Simulation summary

(CH3)2NNH2 adsorbed on Mo(110) precovered with 1.7 PhEt per nm², 1.75 nm² cell, PhEt: ethylbenzene by RPBE//rev-vdW-DF2 (remark: the same calculation in rev-vdW-DF2 missed its lab check on clean surfaces; the search may have missed a lower arrangement of the layer; the clean surface's cell may differ in width) => E_ads − E_ads(clean surface), positive if weaker 0.74 eV
HCOO adsorbed on Ru(0001) precovered with 1.3 cod per nm², 1.59 nm² cell, cod: 1,5-cyclooctadiene by rev-vdW-DF2 (remark: this method missed its lab check on clean surfaces; the clean surface's cell may differ in width) => E_ads − E_ads(clean surface), positive if weaker -0.02 eV